K3Ag2AuAs2 (C2/m)
functional: r²SCAN
orientationally averaged effective hole mass (harmonic average): 0.481 m0
GH: 11.83 GPa
Hill Young's modulus EH: 30.97 GPa
excess enthalpy over a mechanical mixture of R-3m K3Au3As2 and R-3m K3Ag3As2: -8.273 meV per atom
Poisson's ratio (Voigt–Reuss–Hill average): 0.308
aggregate compressional wave velocity VP: 2.889 km/s

CO2 (C2)
functional: GGA-PBEsol
remark: doubtful
orientationally averaged effective hole mass (harmonic average): 3.315 m0

K5H4F (Immm)
functional: r²SCAN
orientationally averaged effective hole mass (harmonic average): 1.800 m0

KGeF3 (P2_1/m)
functional: r2SCAN+SOC
remark: doubtful
orientationally averaged effective hole mass (harmonic average): 3.638 m0